unpassivated GaAs(110) surface, etch step *GaF + F2(g) → *GaF-F + F (on 1 As), where F is shared with Ga (F2 splitting its F-F bond; once the site has reacted with 1 F2), 1.35 nm² surface cell by r2SCAN+rVV10 -> new Ga-F bond length in the product 2.03 Å